Calculated properties

gas-phase dissociation InCl3(NHMe2)⁺ (in loosely held pieces) → InCl2(NHMe2) + Cl⁺ | ωB97M-V//ωB97X-D3(BJ) (remark: not checked against measurements) | dissociation energy at 0 K 7.87 eV
gas-phase dissociation MoCp2H2⁺ → MoCp2H⁺ + H | ωB97M-V//ωB97X-D3(BJ) (remark: not checked against measurements) | dissociation energy at 0 K 2.64 eV
the gas-phase dissociation W(OMe)3⁺ → W(OMe)2⁺ + OCH3 | ωB97M-V//ωB97X-D3(BJ) (remark: not checked against measurements) | dissociation energy at 0 K 4.83 eV
dissociation of LaS⁻ into La and S⁻ in the gas phase | ωB97M-V//ωB97X-D3(BJ) (remark: not checked against measurements; includes a large, rough spin-orbit shift; an atom's spin-orbit lowering may be too small) | dissociation energy at 0 K 4.85 eV
the gas-phase dissociation SnHBr⁻ → SnBr⁻ + H | ωB97M-V//ωB97X-D3(BJ) (remark: not checked against measurements) | dissociation energy at 0 K 2.60 eV
gas-phase dissociation Ni(C2Me2)(CO)3⁺ → Ni(C2Me2)(CO)2 + CO⁺, C2Me2: 2-butyne | ωB97M-V//ωB97X-D3(BJ) (remark: not checked against measurements; the double hybrid and the other functionals disagree) | dissociation energy at 0 K 7.88 eV
gas-phase dissociation AlCl(NHtBu)⁻ → Al(NHtBu) + Cl⁻ | ωB97M-V//ωB97X-D3(BJ) (remark: not checked against measurements) | dissociation energy at 0 K 1.44 eV
gas-phase dissociation NsBu2⁺ (rearranged) → CH3CH2CH(CH3)N + CH3CHCH2CH3⁺, parent molecule: di-sec-butylaminyl radical | ωB97M-V//ωB97X-D3(BJ) (remark: not checked against measurements) | dissociation energy at 0 K 5.76 eV
the gas-phase dissociation Sb(CF3)2⁻ → Sb(CF3) + CF3⁻ | ωB97M-V//ωB97X-D3(BJ) (remark: not checked against measurements) | dissociation energy at 0 K 2.89 eV
gas-phase dissociation BCl2(acac)⁺ → BCl2 + acac⁺ (rearranged), acac: acetylacetonato | ωB97M-V//ωB97X-D3(BJ) (remark: not checked against measurements) | dissociation energy at 0 K 4.85 eV
gas-phase dissociation TaCl4(NMe2)⁺ → TaCl3(NMe2) + Cl⁺ | ωB97M-V//ωB97X-D3(BJ) (remark: not checked against measurements) | dissociation energy at 0 K 8.15 eV
the gas-phase dissociation H2CS⁺ → HCS⁺ + H | ωB97M-V//ωB97X-D3(BJ) (remark: not checked against measurements) | dissociation energy at 0 K 2.24 eV
gas-phase dissociation Ga(C5Me5)Me⁺ → GaMe + C5Me5⁺ | ωB97M-V//ωB97X-D3(BJ) (remark: not checked against measurements) | dissociation energy at 0 K 3.03 eV
gas-phase unimolecular decomposition of the SbO2Br cation to SbO2 + Br⁺ | ωB97M-V//ωB97X-D3(BJ) (remark: not checked against measurements) | dissociation energy at 0 K 2.90 eV
dissociation of gas-phase WOI2⁺ into WOI⁺ and I | ωB97M-V//ωB97X-D3(BJ) (remark: not checked against measurements) | dissociation energy at 0 K 3.12 eV
the gas-phase dissociation GeClBr⁺ → GeBr⁺ + Cl | ωB97M-V//ωB97X-D3(BJ) (remark: not checked against measurements) | dissociation energy at 0 K 1.41 eV